Simulation summary

## the reaction WO2Cl2* + SiI3* → WO2Cl* + SiClI3* on Si-terminated tetragonal WSi2(112)
r2SCAN+rVV10//rev-vdW-DF2 results
remark: the same calculation in rev-vdW-DF2 missed its lab check; only an estimate, as no saddle converged; further bonds break past the saddle
reaction barrier referenced to the separately adsorbed reactants: 1.33 eV